First-principles data

Q: What does r2SCAN give for an O atom (bonded to 2 Ga and 1 Zn; 3.13 Å from the defect) at an O vacancy (charge +2; the missing O was bonded to 1 In, 1 Ga and 1 Zn; nearest metals In at 2.3 Å, Zn at 2.4 Å, Ga at 2.7 Å, Zn at 2.9 Å and Zn at 3.5 Å) in amorphous InGaZnO4 of low density (4.75 g/cm³) (remark: such values missed their lab check; a learned potential made the glass; includes a lasting rearrangement of the glass)?
A: The quadrupole coupling C_Q of ¹⁷O is 4.07 MHz and the field-gradient asymmetry η is 0.54.